PET-MAD-S 1.6 (machine-learned potential) run on trigonal Sn2GeSeTe2 (P3m1, no. 156) finished: ΔH_f = -0.23 eV per atom